Q: What does HSE06 give for a substitutional Sn impurity at the Ga site (Sn_Ga) in GaAs (remark: shallow levels aren't counted)?
A: The only stable charge is 1 e.

Task: estimate the HSE06 result for In at a substitutional site next to the Li interstitial (In_Ge–Li_i) in Ge (remark: shallow levels aren't counted).
Answer: only stable charge 0 e

Q: What does HSE06 give for a substitutional Sn impurity at the Ge site next to the O interstitial (Sn_Ge–O_i) in zinc-blende SiGe (space group #216) (alloy in an ordered configuration) (remark: Sn_Ge–O_i(0) can rearrange into a lower defect; shallow levels aren't counted)?
A: The only stable charge is 0 e.

Task: estimate the HSE06 result for Al at a substitutional site next to Sb at a substitutional site (Al_Si–Sb_Si) in Si (remark: shallow levels aren't counted).
Answer: only stable charge 0 e